DFT results

HCOOH* → CHOH* + O* step on the (10-15) facet of Ru precovered with 1.2 DMBD per nm², 1.69 nm² cell, dmbd: 2,3-dimethylbutadiene / harmonic transition-state theory on RPBE//rev-vdW-DF2 (remark: any barrier to entering the layer is left out) / common logarithm of the reaction probability per surface collision from the gas phase at 300 °C, layer blocking not included: -6.3
elementary step CH3OH* → CH2OH* + H* on (CH3)3CN-covered Mo(321) with 3.0 preadsorbed (CH3)3CN per nm², A = 1.67 nm² / harmonic transition-state theory on optB88-vdW//rev-vdW-DF2 (remark: the same calculation in rev-vdW-DF2 missed its lab check on clean surfaces' barriers; the layer has a lower arrangement that the search missed; the layer rearranges into a higher form than its reference, and a lower one may exist; the search may have missed a lower arrangement of the layer; any barrier to entering the layer is left out) / common logarithm of the reaction probability per surface collision from the gas phase at 300 °C, layer blocking not included: -3.4
the reaction HCHO* → CH2* + O* on Rh(111) precovered with 3.0 CH2CHCH2 per nm², 1.01 nm² cell / harmonic transition-state theory on optB88-vdW//rev-vdW-DF2 (remark: the same calculation in rev-vdW-DF2 missed its lab check on clean surfaces' barriers; any barrier to entering the layer is left out) / common logarithm of the reaction probability per surface collision from the gas phase at 300 °C, layer blocking not included: -4.0
reaction Ir(CH2CHCHCH2)(Cp)* → Ir(CH2CHCCH2)(Cp)* + H* on Ir(111) precovered with 7.4 O per nm², A = 1.61 nm² / harmonic transition-state theory on r2SCAN+rVV10//rev-vdW-DF2 (remark: the same calculation in rev-vdW-DF2 missed its lab check on clean surfaces' barriers; any barrier to entering the layer is left out; may be too fast, as any rise to the separated fragments isn't counted) / common logarithm of the reaction probability per surface collision from the gas phase at 300 °C, layer blocking not included: 0.0
the reaction HF* → F* + H* on Si-terminated C54-TiSi2(111) precovered with 15.4 F per nm², 1.36 nm² cell / harmonic transition-state theory on rev-vdW-DF2 (remark: this method missed its lab check on clean surfaces' barriers; the layer has a lower arrangement that the search missed; the surface itself rearranges; counts from the reactant's rearranged layer; may include a further rebuilding of the surface) / common logarithm of the reaction probability per surface collision from the gas phase at 300 °C, layer blocking not included: -4.0
surface reaction Co(CO)3(NO)(ads) → Co(CO)2(NO)(ads) + CO(ads) on Al/Co-terminated CoAl(110) with preadsorbed Co at a coverage of 17.6 nm⁻², A = 0.91 nm² / harmonic transition-state theory on optB88-vdW//rev-vdW-DF2 (remark: the same calculation in rev-vdW-DF2 missed its lab check on clean surfaces' barriers; only an estimate, as no saddle converged; may be too fast, as any rise to the separated fragments isn't counted; further bonds break past the saddle) / log₁₀ of the surface reaction probability per collision from the gas phase at 300 °C: 0.0
reaction Rh(CH2CHCH2)(CO)2* → Rh(CO)2* + CH2CHCH2* on Si-terminated MnP-type RhSi(011) (axes b < a < c) precovered with 7.6 I per nm², A = 1.58 nm² / harmonic transition-state theory on r2SCAN+rVV10//rev-vdW-DF2 (remark: the same calculation in rev-vdW-DF2 missed its lab check on clean surfaces' barriers; the surface itself rearranges; the layer rearranges into a higher form than its reference, and a lower one may exist; only an estimate, as no saddle converged; may be too fast, as any rise to the separated fragments isn't counted) / common logarithm of the reaction probability per surface collision from the gas phase at 300 °C, layer blocking not included: -25.8
reaction CoCp(CO)2* → CoCp(CO)* + CO* on Co/Si-terminated CoSi(100) precovered with 14.1 Si per nm², A = 1.56 nm² / harmonic transition-state theory on RPBE//rev-vdW-DF2 (remark: the surface itself rearranges; only an estimate, as no saddle converged; may be too fast, as any rise to the separated fragments isn't counted) / log₁₀ of the surface reaction probability per collision from the gas phase at 300 °C: -12.0
reaction Al(CH3)2Cl* → Al(CH3)Cl* + CH3* on Al/Ni-terminated NiAl(110) precovered with 3.0 (EtCp) per nm², A = 1.64 nm² / harmonic transition-state theory on RPBE//rev-vdW-DF2 (remark: may be too fast, as any rise to the separated fragments isn't counted) / common logarithm of the reaction probability per surface collision from the gas phase at 300 °C, layer blocking not included: -21.2
Ta(CH3)3Cl2(ads) → Ta(CH3)2Cl2(ads) + CH3(ads) on Al3Ta(110) (Al termination, Ta precoverage 17.9 nm⁻²), A = 1.4 nm² / harmonic transition-state theory on optB88-vdW//rev-vdW-DF2 (remark: the same calculation in rev-vdW-DF2 missed its lab check on clean surfaces' barriers; may be too fast, as any rise to the separated fragments isn't counted; DFT didn't follow the whole path; further bonds break past the saddle) / log₁₀ of the surface reaction probability per collision from the gas phase at 300 °C: 0.0
surface reaction WOCl4(ad) → WCl4(ad) + O(ad) on the Si termination of tetragonal WSi2(112) in the presence of preadsorbed Si (14.5 atoms per nm²), A = 1.24 nm² / harmonic transition-state theory on rev-vdW-DF2 (remark: this method missed its lab check on clean surfaces' barriers; the barrier may be too high, as the path starts above the reactants' lowest state; the saddle has no imaginary mode on a rigid slab; the search may have missed a lower arrangement of the layer; further bonds break past the saddle) / log₁₀ of the surface reaction probability per collision from the gas phase at 300 °C: 0.0